Simulation summary

| compound | system | functional | remark | result |
|---|---|---|---|---|
| clean m-ZrO2(-111) | surface Zr atom (bonded to 6 O, and to O of the adsorbate; 1.4 Å below the adsorbate-free surface's top heavy atom) beside adsorbed atomic O, adsorbed at an areal density of 0.75/nm² | PBEsol ΔSCF on r2SCAN+rVV10 geometries | its lab check passed, but had no case like this; its calibration, in a metal, may not carry over; less sure for a transition metal in a compound | BE(Zr 3d5/2) relative to E_vac of the surface prior to adsorption (single-line experimental calibration) 186.63 eV |
| bare cubic TaN(100), distorted | Zr atom (bonded to 4 N, and to N of the surface) of intact adsorbed Zr(NEtMe)4, coverage 0.65 per nm² | r2SCAN ΔSCF on r2SCAN+rVV10 geometries | its lab check passed, but had no case like this; the thin slab distorts; the surface is metastable, as it has a lower form; the slab is probably too thin, so it may be 0.4 eV off; its calibration, in a metal, may not carry over; less sure for a transition metal in a compound | Zr 3d5/2 core-level binding energy (CLBE, Fermi-level reference, aligned to one measured peak) 180.53 eV |